Simulation summary

With a mean-field microkinetic model on r2SCAN+rVV10//rev-vdW-DF2 (worse than guessing on published processes), we obtain for thermal ALD of PtSi on Si-terminated PtSi(011) (axes b < a < c) from Pt(PF3)4, then SiCl4, then H2 (doses: 10 Pa for 2 s then 100 Pa for 10 s then 100 Pa for 10 s, with 5 s purges) (remark: this model missed its lab check; growth from the precursor alone may be false; saturation is unsure, as dense layers rebuild the surface; self-limited growth, off the film's composition, with solid Pt5P2 favoured; not yet steady) a net growth per cycle (GPC) of Pt at 300 °C of 0.36 atoms/nm² and a net growth per cycle (GPC) of Si at 300 °C of 0.00 atoms/nm².